CHC(C)NCCHN(ads) → CHC(C)N(ads) + CCHN(ads) on mixed-terminated (Co/Si) CoSi$_{2}$(110) | rev-vdW-DF2 | N-C distance in the transition state (breaking bond): 1.81 Å | magnitude of the transition state's imaginary frequency (rigid slab): 381 cm-1 | net Bader charge on the adsorbate in the transition state: -4.57 e | zero-point correction to the forward barrier: -0.09 eV